Computed values

Calculations on a surface Ru atom (bonded to 9 Ru, and to I and Ti of the adsorbate; 1.1 Å below the adsorbate-free surface's top heavy atom; one of 2 alike) beside intact adsorbed TiI4 on O-precovered Ru(0001) (0.25 ML, hcp sites, 2×2) (adsorbed at an areal density of 0.99/nm²) with PBEsol ΔSCF on r2SCAN+rVV10 geometries (remark: its lab check passed, but had no case like this; partly dissociated, with a bond stretched by over 18%; at best metastable, as a reacted form is lower; a bond of the surface opens) yield a BE(Ru 3d5/2) relative to the Fermi edge with single-line experimental calibration of 279.77 eV and a ΔBE(Ru 3d5/2) vs. the substrate peak of -0.23 eV.